Computed values

HSE06 hybrid DFT run on F8Sc2Zn [No. 12] finished: computed min. direct gap = 8.49 eV, computed energy gap including spin-orbit interaction = 8.32 eV
r²SCAN+U run on F6Ni2Ra [No. 162] finished: shortest Ni–F bond length = 2.01 Å, shortest Ra–F bond length = 2.68 Å
r2SCAN meta-GGA run on La2AuGa4Al3 [P-4m2] finished: shortest Ga–Al bond length = 2.49 Å, shortest Au–Ga bond length = 2.63 Å, shortest La–Ga bond length = 3.33 Å
r2SCAN meta-GGA run on Al2BaFeGa [No. 123] finished: ΔEf = -0.21 eV per atom